crystal; symmetry; case; functional; remark; result
ordered Hf0.5Zr0.5O2; Pc; Y–Mg defect pair (Y_Hf–Mg_Hf), polar orthorhombic phase, Hf and Zr in alternate (001) planes, charge 0, spin 1/2, about C1 symmetry, nucleus: O with 2 Zr at 2.03 to 2.06 Å and 1 Y at 2.25 Å, 2.66 Å from the atom with the most spin; DD-PBE0 on HSE06 geometries; a lower, rearranged state exists; "¹⁷O A_iso -5.28 MHz; ¹⁷O dipolar hyperfine coupling T (A∥ = a_iso + 2T) -4.86 MHz; ¹⁷O C_Q 1.05 MHz; local spin population from Voronoi analysis 0.027 electrons"
ZnO; -; N interstitial defect, charge 0, spin 1/2, about Cs symmetry, nucleus: O with 4 Zn at 1.96 to 1.97 Å, 3.21 Å from the atom with the most spin, mean of 2 alike; r2SCAN on HSE06 geometries; in a test radical the isotropic part was over 25% off the all-electron value; "¹⁷O A_iso -2.38 MHz; ¹⁷O dipolar hyperfine coupling T (A∥ = a_iso + 2T) -1.04 MHz"
theta-Al2O3; -; vacancy–Si defect pair (v_O–Si_Al), charge 0, spin 1/2, on the Al site with 4 O at a mean 1.77 Å and the O site with 3 Al at a mean 1.79 Å, about C1 symmetry, nucleus: O with 1 Si at 1.75 Å and 3 Al at 1.94 to 2.10 Å, 4.46 Å from the atom with the most spin; DD-PBE0 on HSE06 geometries; -; "¹⁷O A_iso -49.4 MHz; ¹⁷O dipolar hyperfine coupling T (A∥ = a_iso + 2T) -5.25 MHz; ¹⁷O C_Q -2.82 MHz; local spin population from Voronoi analysis 0.036 electrons"
monoclinic HfO2; P21/c; Ti–N defect pair (Ti_Hf–N_O), charge 0, spin 1/2, on the O site with 3 Hf at a mean 2.08 Å, about C1 symmetry, nucleus: O with 3 Hf at 2.02 to 2.16 Å, 2.81 Å from the atom with the most spin; DD-PBE0 on HSE06 geometries; this charge is never the stable one; "¹⁷O A_iso -9.15 MHz; ¹⁷O dipolar hyperfine coupling T (A∥ = a_iso + 2T) -4.79 MHz; ¹⁷O C_Q 0.88 MHz; local spin population from Voronoi analysis 0.028 electrons"
ZrSiO4; I41/amd; H–vacancy defect pair (H_i–v_O), charge 0, spin 1/2, about Cs symmetry, nucleus: O with 1 Si at 1.63 Å and 2 Zr at 2.18 to 2.20 Å, 2.18 Å from the atom with the most spin; r2SCAN on HSE06 geometries; "this charge is never the stable one; in a test radical the isotropic part was over 25% off the all-electron value"; "¹⁷O A_iso 3.61 MHz; ¹⁷O dipolar hyperfine coupling T (A∥ = a_iso + 2T) -1.54 MHz"
α-quartz SiO2; -; Na–Zr defect pair (Na_i–Zr_Si), charge 0, spin 1/2, about C1 symmetry, nucleus: O with 1 Si at 1.58 Å and 1 Zr at 1.98 Å, 1.98 Å from the atom with the most spin; HSE06; this charge is never the stable one; "¹⁷O A_iso 4.08 MHz; ¹⁷O dipolar hyperfine coupling T (A∥ = a_iso + 2T) -2.82 MHz; ¹⁷O C_Q -2.70 MHz; quadrupolar asymmetry parameter η_Q 0.02; local spin population from Voronoi analysis 0.037 electrons; integrated p spin density inside the atomic PAW sphere 0.006 electrons"
tetragonal SrTiO3; I4/mcm; W on Ti's site, charge +1, spin 1/2, about C1 symmetry, nucleus: O with 1 Ti at 1.95 Å, 1 W at 1.97 Å and 2 Sr at 2.74 to 2.76 Å, 1.97 Å from the atom with the most spin; DD-PBE0 on HSE06 geometries; some of the distortion may be the host's own; "¹⁷O A_iso 4.04 MHz; ¹⁷O dipolar hyperfine coupling T (A∥ = a_iso + 2T) -0.89 MHz; ¹⁷O C_Q -1.52 MHz; local spin population from Voronoi analysis 0.020 electrons"
cubic Y2O3; Ia-3; Ge–Al defect pair (Ge_Y–Al_Y), charge 0, spin 1/2, on the Y site with 6 O at a mean 2.28 Å and the Y site with 6 O at a mean 2.28 Å, about C1 symmetry, nucleus: O with 3 Y at 2.17 to 2.25 Å, 2.58 Å from the atom with the most spin; PBEsol on HSE06 geometries; this charge is never the stable one; "¹⁷O A_iso -35.5 MHz; ¹⁷O dipolar hyperfine coupling T (A∥ = a_iso + 2T) -9.61 MHz; ¹⁷O C_Q -2.00 MHz; local spin population from Voronoi analysis 0.078 electrons"
MgO; -; N–Li defect pair (N_O–Li_Mg), charge -1, spin 1/2, about C4v symmetry, nucleus: O with 6 Mg at 2.09 to 2.15 Å, 2.97 Å from the atom with the most spin, mean of 4 alike; r2SCAN on HSE06 geometries; in a test radical the isotropic part was over 25% off the all-electron value; "¹⁷O A_iso -5.38 MHz; ¹⁷O dipolar hyperfine coupling T (A∥ = a_iso + 2T) -3.34 MHz"
monoclinic ZrO2; -; Si–La defect pair (Si_Zr–La_Zr), charge 0, spin 1/2, about C1 symmetry, nucleus: O with 3 Zr at 2.03 to 2.14 Å, 2.66 Å from the atom with the most spin; HSE06; a lower, rearranged state exists; "¹⁷O A_iso -8.30 MHz; ¹⁷O dipolar hyperfine coupling T (A∥ = a_iso + 2T) -6.40 MHz; ¹⁷O C_Q -0.52 MHz; quadrupolar asymmetry parameter η_Q 0.29; local spin population from Voronoi analysis 0.036 electrons; s-projected spin magnetization within the atom's PAW sphere 0.001 electrons"
monoclinic Ga2O3; -; Mg–Fe defect pair (Mg_Ga–Fe_Ga), charge 0, spin 2, on the Ga site with 6 O at a mean 2.00 Å and the Ga site with 6 O at a mean 2.00 Å, about C1 symmetry, nucleus: O with 2 Ga at 1.83 to 1.84 Å and 1 Fe at 1.97 Å, 1.97 Å from the atom with the most spin; r2SCAN on HSE06 geometries; in a test radical the isotropic part was over 25% off the all-electron value; "¹⁷O A_iso -26.8 MHz; ¹⁷O dipolar hyperfine coupling T (A∥ = a_iso + 2T) -2.86 MHz"
hexagonal La2O3; P-3m1; Sr–F defect pair (Sr_La–F_O), charge +1, spin 1/2, on the O site with 6 La at a mean 2.73 Å, about C1 symmetry, nucleus: O with 5 La at 2.79 to 2.83 Å, 1 Sr at 2.83 Å and 6 O at 2.98 to 3.19 Å, with the most spin; DD-PBE0 on HSE06 geometries; a lower, rearranged state exists; "¹⁷O A_iso -34.6 MHz; ¹⁷O dipolar hyperfine coupling T (A∥ = a_iso + 2T) -120 MHz; ¹⁷O C_Q -15.6 MHz; local spin population from Voronoi analysis 0.851 electrons"